Computed values

Within PBEsol+D3(BJ), LiNO2 (space group Imm2) is found to have a computed band gap E_g of 2.02 eV.
AlGaAs2 (space group P-4m2) (-4.5% biaxial strain in the (001) plane, other dimensions held) was studied in PBEsol, where its computed band gap E_g equals 0.94 eV.
Within HSE06, Ta3VO10 (space group Pm) is found to have a computed band gap E_g of 2.24 eV.
Within PBE0@PBE, silica (space group P6222) (-1.2% biaxial strain in the (0001) plane) is found to have a computed band gap E_g of 8.15 eV. In experiments on unstrained SiO2 (phase not stated), the band gap is 9.0 eV (300 K).